{"compound": "Al2Co4Nb3Ni2Ti", "space_group": "Cm, #8", "method": "DFT-PBEsol", "volume [A^3/atom]": 12.9}
{"compound": "intermetallic Ta7Pt", "space_group": "I4/mmm, #139", "system": "[100] axis strained uniaxially by -0.5%", "method": "BLYP", "volume [A^3/atom]": 18.3}
{"compound": "In4As3Sb", "space_group": "R3m", "method": "HSEsol", "volume [A^3/atom]": 29.2}
{"compound": "rubidium gold chloride Rb2AuCl", "space_group": "Cmcm, #63", "method": "CAM-B3LYP", "volume [A^3/atom]": 38.5}